First-principles data

crystal, space group, case, functional, remark, result
XeC₂O₄F₂, C2/m, 1 GPa, rVV10, -, maximum first-shell F–neighbour separation r_max 2.056 Å; volumetric change -6.695 %
Ag₃AlF₈, C222, +1% uniaxial strain parallel to [100], r²SCAN, -, maximum first-shell F–neighbour separation r_max 2.108 Å; mean strain normal to the load axis -0.287 %
carbon tetrafluoride, C2/c, 8 GPa, r2SCAN+D3(BJ), -, maximum first-shell F–neighbour separation r_max 1.318 Å; volumetric change -27.15 %
Na₂VS₂F, C2/m, 4 GPa, PBEsol, -, maximum first-shell F–neighbour separation r_max 2.296 Å; volumetric change -6.986 %
PdO₂F₂, P-1, 1 GPa, HSE06+D3, -, maximum first-shell F–neighbour separation r_max 2.109 Å; volumetric change -3.439 %
C2F6Hg2O6S2, P-1, -, r2SCAN+D3(BJ), -, maximum first-shell F–neighbour separation r_max 1.332 Å
C₃F₆, P-1, 1 GPa, r2SCAN+D3(BJ), -, maximum first-shell F–neighbour separation r_max 1.348 Å; volumetric change -7.213 %
C₁₈Br₂F₁₀N₂S₂, P2₁/c, 2 GPa, HSE06+D3, -, maximum first-shell F–neighbour separation r_max 1.335 Å; volumetric change -11.92 %
iodine pentafluoride, Cmc2₁, "(001) biaxial strain, ε = +1%", HSE06+D3, -, maximum first-shell F–neighbour separation r_max 1.913 Å; strain perpendicular to the (001) plane -0.548 %
GeF4, C2/c, +3% biaxial strain in the (010) plane, HSE06+D3, -, maximum first-shell F–neighbour separation r_max 1.690 Å; strain perpendicular to the (010) plane -1.655 %
Sc₃SbIn₂F₁₄, Imm2, -, r²SCAN, -, maximum first-shell F–neighbour separation r_max 2.594 Å
RbSeO₂F, P2₁/m, "(001) biaxial strain, ε = -0.8%", HSE06, -, maximum first-shell F–neighbour separation r_max 1.862 Å; strain perpendicular to the (001) plane 0.468 %
CCl₂F₃I, Cmce, -, r2SCAN+D3(BJ), -, maximum first-shell F–neighbour separation r_max 1.317 Å
C₁₂F₈N₄S₂, C2/m, 4.5 GPa, r2SCAN+D3(BJ), doubtful: the cell may not be fully relaxed, maximum first-shell F–neighbour separation r_max 1.318 Å; volumetric change -17.09 %
SnH2F2, C2/c, at 4 GPa, r2SCAN+D3(BJ), -, maximum first-shell F–neighbour separation r_max 2.298 Å; volumetric change -18.67 %
C₆F₄I₂, P2₁/c, "(001) biaxial strain, ε = -1%", HSE06+D3, -, maximum first-shell F–neighbour separation r_max 1.337 Å